Simulation summary

At the r2SCAN+rVV10 level, WCl5 on a-Si3N4 with 4.3 NH2 and 4.3 NH per nm² (coverage 0.86 per nm², intact) (remark: one small patch, and a learned potential made the glass; the surface is metastable, as it has a lower form; a bond of the surface opens) shows a deformation energy of the surface of 2.54 eV, a deformation energy of the adsorbate of 1.32 eV, an interaction term of the adsorption energy, with adsorbate and surface in their deformed geometries of -6.14 eV, a nonlocal dispersion contribution to the adsorption energy of -0.61 eV, a ΔZPE of adsorption of 0.02 eV and a highest harmonic vibrational frequency of the adsorbate of 373 cm-1. According to r2SCAN+rVV10, MeNHNH2 adsorbed on α-cristobalite SiO2(101) with 4.9 single silanols per nm² (coverage 0.61 per nm², intact) has a deformation energy of the surface of 0.33 eV, a deformation energy of the adsorbate of 0.03 eV, an interaction term of the adsorption energy, with adsorbate and surface in their deformed geometries of -1.37 eV and a nonlocal dispersion contribution to the adsorption energy of -0.18 eV. At the r2SCAN+rVV10 level, CO2/Si(100)-p(2×2), clean surface with buckled dimers (coverage 0.85 per nm², intact) shows a deformation energy of the surface of 0.31 eV, a deformation energy of the adsorbate of 3.54 eV, an interaction term of the adsorption energy, with adsorbate and surface in their deformed geometries of -5.04 eV, a nonlocal dispersion contribution to the adsorption energy of -0.12 eV, a ΔZPE of adsorption of 0.01 eV and a highest harmonic vibrational frequency of the adsorbate of 1810 cm-1. At the r2SCAN+rVV10 level, H2O on amorphous Al2O3 with 7.2 OH/nm² (coverage 0.90 per nm², intact) (remark: one small patch, and a learned potential made the glass; the surface is metastable, as it has a lower form) shows a deformation energy of the surface of 0.48 eV, a deformation energy of the adsorbate of 0.05 eV, an interaction term of the adsorption energy, with adsorbate and surface in their deformed geometries of -1.49 eV, a nonlocal dispersion contribution to the adsorption energy of -0.18 eV, a ΔZPE of adsorption of 0.12 eV and a highest harmonic vibrational frequency of the adsorbate of 3723 cm-1. At the r2SCAN+rVV10 level, SO2 adsorbed on fluorinated monoclinic HfO2(-111), with 18.3 F per nm² (coverage 0.76 per nm², intact) (remark: the surface is metastable, as it has a lower form; a bond of the surface opens) shows a deformation energy of the surface of 0.40 eV, a deformation energy of the adsorbate of 0.03 eV, an interaction term of the adsorption energy, with adsorbate and surface in their deformed geometries of -1.15 eV, a nonlocal dispersion contribution to the adsorption energy of -0.26 eV, a ΔZPE of adsorption of 0.05 eV and a highest harmonic vibrational frequency of the adsorbate of 1349 cm-1. At the r2SCAN+rVV10 level, Mo(C6H6)2(ads) on Si0.5Ge0.5(100)-(2×1)-H, with two H per dimer, one on each atom (coverage 0.82 per nm², intact) (remark: the gap nearly closes, so it's sensitive to the cell and method; one random arrangement of the alloy) shows a deformation energy of the surface of 0.00 eV, a deformation energy of the adsorbate of 0.01 eV, an interaction term of the adsorption energy, with adsorbate and surface in their deformed geometries of -0.60 eV and a nonlocal dispersion contribution to the adsorption energy of -0.46 eV. At the r2SCAN+rVV10 level, XeF2 on clean anatase TiO2(101) (coverage 0.86 per nm², intact) (remark: at best metastable, as a reacted form is lower in r2SCAN+rVV10) shows a deformation energy of the surface of 0.13 eV, a deformation energy of the adsorbate of 0.06 eV, an interaction term of the adsorption energy, with adsorbate and surface in their deformed geometries of -1.04 eV, a nonlocal dispersion contribution to the adsorption energy of -0.23 eV, a ΔZPE of adsorption of 0.02 eV and a highest harmonic vibrational frequency of the adsorbate of 556 cm-1. At the r2SCAN+rVV10 level, trisilylamine adsorbed on bare InP(110) (coverage 0.68 per nm², intact) shows a deformation energy of the surface of 0.03 eV, a deformation energy of the adsorbate of 0.08 eV, an interaction term of the adsorption energy, with adsorbate and surface in their deformed geometries of -0.91 eV and a nonlocal dispersion contribution to the adsorption energy of -0.35 eV. According to r2SCAN+rVV10, HfI4 adsorbed on bare Ir(111) (coverage 0.98 per nm², intact) (remark: partly dissociated, with a bond stretched by over 18%; at best metastable, as a reacted form is lower in r2SCAN+rVV10) has a deformation energy of the surface of 0.43 eV, a deformation energy of the adsorbate of 3.73 eV, an interaction term of the adsorption energy, with adsorbate and surface in their deformed geometries of -8.35 eV, a nonlocal dispersion contribution to the adsorption energy of -1.37 eV, a ΔZPE of adsorption of 0.01 eV and a highest harmonic vibrational frequency of the adsorbate of 216 cm-1. At the r2SCAN+rVV10 level, F2 adsorbed on a clean amorphous InGaZnO4 surface (coverage 0.86 per nm², intact) (remark: one small patch, and a learned potential made the glass; at best metastable, as a reacted form is lower in r2SCAN+rVV10) shows a deformation energy of the surface of 0.00 eV, a deformation energy of the adsorbate of 0.00 eV, an interaction term of the adsorption energy, with adsorbate and surface in their deformed geometries of -0.21 eV, a nonlocal dispersion contribution to the adsorption energy of -0.10 eV, a ΔZPE of adsorption of 0.02 eV and a highest harmonic vibrational frequency of the adsorbate of 922 cm-1. At the r2SCAN+rVV10 level, W(NtBu)2(NMe2)2 adsorbed on bare Mo(110) (coverage 0.65 per nm², intact) (remark: partly dissociated, with a bond stretched by over 18%; at best metastable, as a reacted form is lower in r2SCAN+rVV10) shows a deformation energy of the surface of 0.75 eV, a deformation energy of the adsorbate of 6.68 eV, an interaction term of the adsorption energy, with adsorbate and surface in their deformed geometries of -12.12 eV and a nonlocal dispersion contribution to the adsorption energy of -1.71 eV. According to r2SCAN+rVV10, SiH4 on hydroxylated monoclinic ZrO2(001) with 7.5 bridging OH per nm² (coverage 0.93 per nm², intact) has a deformation energy of the surface of 0.01 eV, a deformation energy of the adsorbate of 0.01 eV, an interaction term of the adsorption energy, with adsorbate and surface in their deformed geometries of -0.35 eV, a nonlocal dispersion contribution to the adsorption energy of -0.17 eV, a ΔZPE of adsorption of 0.04 eV and a highest harmonic vibrational frequency of the adsorbate of 2261 cm-1. According to r2SCAN+rVV10, NF3 on the Ti-ended clean TiN(111) slab (coverage 1.08 per nm², intact) (remark: the slab's magnetism is unchecked; the slab's magnetism is probably much exaggerated; at best metastable, as a reacted form is lower in r2SCAN+rVV10) has a deformation energy of the surface of 0.01 eV, a deformation energy of the adsorbate of 0.05 eV, an interaction term of the adsorption energy, with adsorbate and surface in their deformed geometries of -0.51 eV, a nonlocal dispersion contribution to the adsorption energy of -0.20 eV, a ΔZPE of adsorption of -0.05 eV and a highest harmonic vibrational frequency of the adsorbate of 669 cm-1. At the r2SCAN+rVV10 level, CN/Cu(111), clean surface (coverage 1.14 per nm², intact) shows a deformation energy of the surface of 0.04 eV, a deformation energy of the adsorbate of 0.01 eV, an interaction term of the adsorption energy, with adsorbate and surface in their deformed geometries of -4.03 eV, a nonlocal dispersion contribution to the adsorption energy of -0.15 eV, a ΔZPE of adsorption of 0.04 eV and a highest harmonic vibrational frequency of the adsorbate of 2049 cm-1. According to r2SCAN+rVV10, NEt3 adsorbed on 4H-SiC(0001), with one OH on each top Si atom (coverage 1.02 per nm², intact) (remark: an idealized termination) has a deformation energy of the surface of 0.25 eV, a deformation energy of the adsorbate of 0.08 eV, an interaction term of the adsorption energy, with adsorbate and surface in their deformed geometries of -0.94 eV and a nonlocal dispersion contribution to the adsorption energy of -0.43 eV. At the r2SCAN+rVV10 level, 3-hexyne adsorbed on bare Ru(0001) (coverage 0.99 per nm², intact) shows a deformation energy of the surface of 0.26 eV, a deformation energy of the adsorbate of 3.51 eV, an interaction term of the adsorption energy, with adsorbate and surface in their deformed geometries of -7.35 eV and a nonlocal dispersion contribution to the adsorption energy of -0.71 eV.